First-principles data

Formula  Space group  System  Functional  Defect formation energy at mid-gap [eV]
Zn2TeSe  P-4m2  Ni on Zn's site, in the growth that favours it most  r2SCAN+rVV10 with HSE06 band edges  0.55
HgP<sub>2</sub>  Pna2<sub>1</sub>  point defect H<sub>i</sub>, in the growth that favours it most  r2SCAN with HSE06 band edges  1.36